DFT results

## Pt5Cu2Ni (#166)
DFT-PBEsol results
atomic volume: 13.7 Å^3/atom